Crystal  Space group  System  Theory  Distance from the Si atom to its nearest neighbour, W (charge 0) [Å]  Displacement of the Si atom from the lattice site (charge 0) [Å]  Distance from the Si atom to its nearest neighbour, W (charge -1) [Å]  Displacement of the Si atom from the lattice site (charge -1) [Å]
2H-WS<sub>2</sub>  P6<sub>3</sub>/mmc, no. 194  substitutional Si impurity at the S site (Si<sub>S</sub>)  HSE06  2.41  0.04  2.45  0.09